Q³ α-cristobalite SiO2(101) surface (4.9 SiOH nm⁻²), band of the O-H stretch of OH bonded to Hf (the 3rd highest in wavenumber of 3 such; one mode per cell) at the reacting site before the step Hf-O-H* + ZrCl4 → Hf-O-ZrCl3* + HCl (earlier: HfCl4 binds at O-H and loses Cl as HCl, then H2O replaces the grafted group's Cl with OH, releasing HCl (three times)), 1.6 nm² cell by rev-vdW-DF2 (remark: not checked against measurements) => per-cell infrared absorption intensity for light polarized normal to the surface 18 km/mol
Si(001)-(2×1) surface terminated with hydrogen except at the reaction site, band of the Si-Cl stretch of Cl bonded to Si (mixed with the motion of the slab's own bonds; 2 modes per cell) at the reacting site after the step SiH2Cl2(g) → SiH2Cl* + Cl* (at the two atoms of one dimer (bare Si and bare Si)), 2.4 nm² cell by DFT-PBEsol (remark: not checked against measurements; the product may have lower forms) => per-cell infrared absorption intensity for light polarized normal to the surface 33 km/mol